monoclinic MgNiF<sub>5</sub> in C2/c, neutral interstitial oxygen (O<sub>i</sub>), 28-atom cell, from the pure elements; r²SCAN (remark: not the ground state); energy of formation 2.3 eV
orthorhombic AgInSe<sub>2</sub> in Pna2<sub>1</sub>, (010) face, 4.3 Å film; optB86b-vdW (remark: doubtful: it includes the strain energy of another functional's geometry); E<sub>surf</sub> 0.4 J/m^2
LiMgInO3 in Imm2, (010) surface, 4.3 Å film; HSEsol; calculated VBM–CBM gap 3.5 eV
In4GaAs3Sb2 in Cm; PET-OMAD-S+D3(BJ) (machine-learned potential); average volume per atom 28 Å^3/atom
orthorhombic Ta<sub>3</sub>MnIr<sub>4</sub> in Cmmm; OFR2; total magnetic moment per atom 0.2 μB per atom
trigonal Cu<sub>2</sub>PtC<sub>6</sub>N<sub>8</sub>H<sub>6</sub> in P-3m1, neutral carbon antisite on the copper site (C<sub>Cu</sub>), 69-atom cell, from the pure elements; r2SCAN+D3(BJ); energy of formation 8.4 eV
rhombohedral MgTiN<sub>2</sub> in R-3m, (11-20) face, 7.5 Å film; HISS; IP 5.0 eV
orthorhombic ZnInNO in Pmc2<sub>1</sub>, neutral indium vacancy (V<sub>In</sub>), 32-atom cell; HSE; calculated widest band gap in the vicinity of the Fermi level 0.971 eV; calculated occupied-unoccupied gap 0.000 eV; M<sub>tot</sub> per cell 3 μ_B; largest atomic spin magnetic moment 0.659 μ_B
monoclinic Au<sub>3</sub>Cu<sub>8</sub> in C2/m, neutral copper vacancy (V<sub>Cu</sub>) (site 3 of 4), 33-atom cell; r²SCAN; electronic DOS in a window of about ±0.4 eV centered on the Fermi energy 0.295 states/eV per atom
Cr<sub>2</sub>GaC MAX phase in P6<sub>3</sub>/mmc, sodium replacing chromium (Na<sub>Cr</sub>), 1 in 16; r²SCAN (remark: doubtful); electronic DOS in a window of about ±0.4 eV centered on the Fermi energy 0.548 states/eV per atom; spin polarization ratio near the Fermi energy 37.83 %; M<sub>tot</sub> per cell 20.25 μ_B; largest atomic spin magnetic moment 2.317 μ_B
orthorhombic SrPd<sub>2</sub>Sb in Pnma; GGA-PBEsol (remark: without LO-TO splitting); ω<sub>max</sub>(Γ) 213 cm^-1
CdSn2O2Br2, N substituting for O in a sheet, 10% N; HSE; calculated widest band gap in the vicinity of the Fermi level 2.225 eV; calculated occupied-unoccupied gap 0.965 eV; M<sub>tot</sub> per cell 1 μ_B; largest atomic spin magnetic moment 0.254 μ_B
monoclinic Al<sub>5</sub>GaP<sub>4</sub>As<sub>2</sub> in Cm; M06; calculated VBM–CBM gap 2.9 eV
cubic VCr in Fd-3m, (111) face, 16.6 Å film; LDA (remark: doubtful: it includes the strain energy of another functional's geometry); E<sub>surf</sub> 3.6 J/m^2
rhombohedral HfPt<sub>2</sub>S<sub>6</sub> in R-3, freestanding sheet, 1 layer; rVV10; calculated VBM–CBM gap 1.5 eV
triclinic ScSeS in P-1; SevenNet-0 (machine-learned potential); Voigt–Reuss–Hill shear modulus 19.12 GPa; E<sub>VRH</sub> 50.07 GPa; isotropic Poisson ratio (VRH) 0.310; speed of sound (longitudinal, polycrystalline) 4.168 km s⁻¹; S-wave velocity of the polycrystalline material 2.189 km s⁻¹; Debye temperature from elastic constants 261.5 K
tetragonal CsMg<sub>2</sub>Zn<sub>2</sub>As<sub>3</sub> in P-4m2, neutral interstitial argon (Ar<sub>i</sub>), 32-atom cell, from the pure elements; GAM (remark: doubtful: it includes the strain energy of another functional's geometry); energy of formation 2.9 eV
orthorhombic MoCo<sub>2</sub>Ni in Fmmm; EAM (force field) (remark: doubtful: it relaxed to a cell whose proportions differ from the given one's by over 8%); average volume per atom 12 Å^3/atom
Ga2AlN2P in Imm2, neutral Al-on-P antisite, 30-atom cell; HSE; average outward breathing displacement of the defect's nearest neighbours 0.055 Å; largest displacement magnitude among host-lattice atoms 0.438 Å
rhombohedral AcTlSe<sub>2</sub> in R-3m, (11-20) face, 13.5 Å film; GGA-PBEsol; electron affinity 2.5 eV
monoclinic Nb<sub>3</sub>VB<sub>4</sub> in Pc; HSE; heat of formation -0.9 eV/atom
tetragonal La<sub>3</sub>Ni<sub>2</sub>N<sub>3</sub>P<sub>2</sub> in I4/mmm, (100) face, 5.7 Å film; r2SCAN+rVV10; E<sub>surf</sub> 1.8 J/m^2
rhombohedral SrTl<sub>2</sub>SnCl<sub>6</sub> in R3, neutral thallium vacancy (V<sub>Tl</sub>) (site 2 of 2), 30-atom cell, from the pure elements; GGA-PBEsol; energy of formation 1.8 eV
MgPb2S2Se in P3m1, (11-20) surface, 8.1 Å film; HSE03; calculated VBM–CBM gap 2.3 eV